Computed values

| Formula | Symmetry | Case | Method | Remark | Result |
|---|---|---|---|---|---|
| orthorhombic calcium titanium oxide(001) slab | Pnma, no. 62 | 10.7 Å thick film | MACE-MPA-0+D3(BJ) (machine-learned potential) | - | surface energy 1.33 J/m² |
| Nb₄B₂SnAs(112̄0) slab | P6̄m2, no. 187 | 6.6 Å thick film | DFT (r2SCAN) | - | mean distance to the nearest neighbour 2.338 Å; distance between the film's outermost nuclei 5.557 Å; shortest distance between two atoms 2.188 Å |
| CdSiP2 | I-42d | Ga substituting for Si, 1 in 8 | vdW-DF3-opt2 | doubtful: it includes the strain energy of another functional's geometry | substitution energy 0.71 eV |
| KBH4 | P42/nmc | (100) surface, 9.3 Å film | hybrid DFT (HSE06) | - | ionization potential 7.40 eV |
| Pb₃SnTe₄ | R3̄m, no. 166 | Sb(Te) defect (next to 3 Pb and 3 Sn), 1/16 substitution | DFT (r2SCAN) | - | substitution energy 1.16 eV |
| Ca₂GeP₂ | Cmc2₁, no. 36 | neutral P(Ge) defect, 30-atom supercell, referenced to the pure elements | N12 | doubtful: it includes the strain energy of another functional's geometry | formation energy 0.56 eV |
| ordered Mg₀.₅Zn₀.₅O(100) slab | P4̄m2, no. 115 | 8.1 Å thick film | DFT (PBEsol) | - | surface energy 1.22 J/m² |
| BeZnTe₂ | Pna2₁, no. 33 | - | DFT (PBEsol) | without LO-TO splitting | highest zone-center phonon frequency 469 cm⁻¹ |
| CaMg₅Sc₄ | P4/mmm, no. 123 | neutral Ca(Mg) defect (site 3 of 3), 40-atom supercell, referenced to the pure elements | hybrid DFT (HSE06) | doubtful: it includes the strain energy of another functional's geometry | formation energy 1.24 eV |
| Pd₄Au₄Bi(100) slab | I4/mmm, no. 139 | 8.7 Å thick film | DFT (PBEsol) | - | surface energy 1.46 J/m² |
| CaY₂Cu₂Al₇ | R3̄m, no. 166 | - | DFT (r2SCAN) | - | lattice constant a 5.514 Å; lattice constant c 25.37 Å |
| YZr₃Al₈ | P3m1, no. 156 | - | rev-vdW-DF2 | doubtful: it includes the strain energy of another functional's geometry | formation energy -0.54 eV per atom |
| Sr₂SbSnAs | P1̄, no. 2 | neutral V(Sn) defect, 30-atom host supercell | DFT (r2SCAN) | - | mean outward shift of the defect site's first shell of neighbours -0.871 Å; largest shift of a host atom 2.550 Å |
| GaB4P5 | R3m | - | DFT (PBEsol) | doubtful: the average over energy may be far from the value at the Fermi level itself, and can even change the other way | density of states within about 0.4 eV of the Fermi level 0.107 states/eV per atom |
| Y₂FeNiGe₄ | Amm2, no. 38 | - | DFT (PBEsol) | - | density of states within about 0.2 eV of the Fermi level 0.633 states/eV per atom; shear modulus (Hill average) 35.35 GPa; Young's modulus (Hill average) 95.99 GPa; Poisson's ratio (Hill average) 0.358; longitudinal speed of sound in a polycrystal 4.782 km/s; transverse speed of sound in a polycrystal 2.252 km/s |
| LaCuGa(101̄0) slab | P6̄2m, no. 189 | 18.2 Å thick film | DFT (PBEsol) | - | work function 2.81 eV |
| CaMg₈Al₄ | C2/m, no. 12 | neutral Ca(Al) defect, 26-atom supercell, referenced to the pure elements | DFT (PBEsol) | - | formation energy 0.86 eV |
| TiMo5Al2 | P-4m2 | Cd substituting for Al, 1 in 8 | DFT (r2SCAN) | - | density of states within about 0.4 eV of the Fermi level 0.651 states/eV per atom |
| CdVO₃ | Pnma, no. 62 | - | r2SCAN+D3(BJ) | - | largest spin moment on one atom 0.774 μB |
| RbKZn₂P₂(112̄0) slab | P3̄m1, no. 164 | 8.1 Å thick film | DFT (r2SCAN) | - | mean distance to the nearest neighbour 2.577 Å; distance between the film's outermost nuclei 7.223 Å; shortest distance between two atoms 2.185 Å |
| Ag₄Zn₂Ga₅(001) slab | C2/m, no. 12 | 6.3 Å thick film | DFT (r2SCAN) | - | work function 4.39 eV |
| W₂MoCrN₄ | P6̄m2, no. 187 | - | optB88-vdW | - | density of states within about 0.4 eV of the Fermi level 0.562 states/eV per atom |
| bunsenite (nickel(II) oxide) | - | Au(Ni) defect, 12.5% Au doping | PBEsol+DMFT | not the ground state | largest lasting moment of a d shell in the paramagnet 1.901 μB; largest instantaneous moment of a d shell 1.927 μB |
| MnIr2Co | I-4m2 | (100) surface, 3.6 Å film | DFT (PBEsol) | - | surface energy 3.02 J/m² |